Calculated properties

r2SCAN predicts that CaLa3Sn2 (P-3m1) (remark: doubtful: the cell and its end members may not have kept one structure) has an E_mix (ref. La2Sn and Ca2Sn, both P63/mmc) of 27.08 meV/atom.